Computed values

## HfLi5P3 (C2/c), under biaxial strain of -1.6% in the (001) plane
PBE results
d_max from Li to its first coordination shell: 3.117 Å
out-of-plane strain ε⊥ for the (001) orientation: 0.950 %